DFT results

## BaSb2O6 (space group P-31m, trigonal), gap: HSE06, wavelength: 589, thickness: 500
r2SCAN with independent particles and HSE06's gap results
polarization-dependent absorption edge shift: 0.06 eV
α at λ = 589 nm: 0.00 per μm
theoretical maximum solar cell efficiency for a film 500 nm thick: 0.0 %
independent-particle electronic dielectric constant: 3.16
Abbe number Vd: 46.2